DFT results

We ran a calculation of effective masses (r2SCAN on HSE06's structure, without spin-orbit coupling) on orthorhombic Zn$_4$CaSe$_4$S (Imm2) (remark: or more) and found that its hole mass in the heaviest direction is 50 mₑ.